First-principles data

According to LC-ωPBE-D3(BJ)/SMD//B3LYP-D4, the aqueous oxidation of the Si-Si bond of SiH(OSiH3)(SiH3)-SiH3 (a cluster model of silicon's native oxide) by HO2⁻ (stepwise oxidative pathway, 1 M etchant, 3 added explicit waters) (remark: this method missed its lab check; the change with temperature is unreliable) has a log10 of the Eyring rate per bond in s⁻¹ (80 °C, 1 mol/L of etchant) of 6.0.

At the DFT (r2SCAN) level, an H atom (neighbours Ga at 2.02 Å (which has 4 O); nearest O at 1.88 and 2.27 Å) with the most spin in its sphere at interstitial H (charge 0; as H on metal; nearest metals Ga at 2.0 Å, Ga at 2.4 Å, Ga at 2.9 Å, Ga at 3.0 Å and Ga at 3.0 Å) in amorphous Ga-Zn oxide (Ga:Zn = 5:1) (remark: a learned potential made the glass; this form is never the stable one in HSE06) shows a net s spin on the atom (in its PAW sphere) of 0.296 electrons.

According to ωB97M-V/SMD//B3LYP-D4, the cleavage of the Si–Ge bond by aqueous F⁻ in the SiH(SiH₃)₂-GeH₃ cluster model of SiGe (extra explicit waters: 3, etchant: 1 M, mechanism: associative) (remark: this method missed its lab check) has an electronic energy of the reactant complex relative to the separated reactants of -22.3 kJ/mol, an electronic energy of the first transition state relative to the separated reactants (Si-F forms) of -10.6 kJ/mol, an electronic energy of the first intermediate relative to the separated reactants (adduct) of -13.9 kJ/mol, an electronic energy of the second intermediate relative to the separated reactants (with the bond broken and a new group on the center) of 15.0 kJ/mol, an electronic energy of the third transition state relative to the separated reactants (Si-O forms and H transfer) of 49.1 kJ/mol and an electronic energy of the product complex relative to the separated reactants of -56.2 kJ/mol.

According to DFT (r2SCAN), heavily doped Ge (Fd-3m) with Sb substituting for 0.781% of the host atoms (3.4×10²⁰ cm⁻³) (neutral dopants on a regular lattice, r2SCAN cell of the dopant-free crystal) (remark: rough, as the carriers share unlike valleys) has a mean linear lattice strain if the cell were freed of 0.222 % and a linear lattice strain per dopant density of 6.49 Å³.

At the DFT (r2SCAN) level, RuAl (space group Pm-3m) (under a constant hydrostatic pressure of 4 GPa, in shear on (110) along [001], other stresses relaxed, stress and strain counted from the hydrostatic state) (remark: run without spin, though a magnetic state lies lower at the highest stress; past the first instability in r2SCAN) shows a strain normal to the plane (at 21% shear strain) of 4.9 %, a strain normal to the plane (at 24.5% shear strain) of 6.1 %, a strain normal to the plane (at 28% shear strain) of 7.3 % and a strain normal to the plane (at 31.5% shear strain) of 8.4 %.

According to rev-vdW-DF2, SiBr3Cl adsorbed on Si-terminated C54-TiSi2(111) (remark: this method missed its lab check) has an adsorption energy (negative if bound) of -0.47 eV and a formation energy (against HCl(g), SiH4(g), HBr(g) and H2(g)) of -3.50 eV.

At the harmonic transition-state theory on rev-vdW-DF2 level, the reaction CH2N* → HCN* + H* on Al/Sc-terminated Al3Sc(111) (remark: this method missed its lab check on barriers) shows a log10 of the forward rate constant in s⁻¹ (200 °C) of 3.6, a log10 of the forward rate constant in s⁻¹ (300 °C) of 5.2, a log10 of the forward rate constant in s⁻¹ (400 °C) of 6.3 and a log10 of the backward rate constant in s⁻¹ (300 °C, per site at unit coverages) of 6.4.

At the r2SCAN+rVV10//rev-vdW-DF2 level, the dissociation of adsorbed CHNH₂ into adsorbed CHNH and H on the Al/Ni-terminated NiAl(110) surface (remark: not checked against measurements) shows a reaction energy (each species adsorbed separately) of -0.44 eV.